Simulation summary

Crystal  Case  Functional  Remark  QCC C_Q for Zn-67 [MHz]
amorphous InGaZnO4 of low density (5.53 g/cm³)  Zn atom (bonded to 4 O; 3.78 Å from the defect) at interstitial H (charge -1; as H on metal; nearest metals Zn at 1.7 Å, Zn at 1.7 Å, Ga at 3.3 Å, Zn at 3.5 Å and In at 3.7 Å)  HSE06 on r²SCAN geometries  such values missed their lab check; a learned potential made the glass; usually not the lowest form at this charge  29.3